Computed values

AlB2-type ThNi2 by LDA (VWN) -> density of states within about 0.2 eV of the Fermi level 1.110 states/eV per atom, mean Fermi velocity 2.932 10⁵ m/s
NbSn3Se8 [P-6m2], +2.4% uniaxial strain along [11-20] by PBE+D3(BJ) -> calculated band gap 0.00 eV
VSnSe4 [P2/m] by LDA (remark: doubtful: it includes the strain energy of another functional's geometry) -> energy of formation -0.48 eV per atom
Cu4GeSiO8 [I-4] by PBE -> volume 12.0 Å³ per atom
NiZrF6 [Fm-3m, no. 225] by r2SCAN -> largest spin moment on one atom 1.810 μB
Pb6S5Se [P-3m1] by PBE (remark: doubtful) -> hole mass (harmonic mean over directions) 0.143 m_e
elemental selenium [P3121, no. 152], biaxial ε∥ = -1.5%, (0001) plane by PBEsol+D3(BJ) -> lowest optical phonon at the zone centre (negative if imaginary) 136.8 cm⁻¹
Mn3Cu2TeO8 [R-3m, no. 166] by r2SCAN -> net moment 0.93 μB per atom